Cs2GdAgCl6 (Fm-3m): theory against experiment

Lattice constant a: calculated: PBE+U 10.91 Å; GGA-PBEsol 10.62 Å | experiment: 10.758 Å (elpasolite (cubic K2NaAlF6 type), powder X-ray diffraction)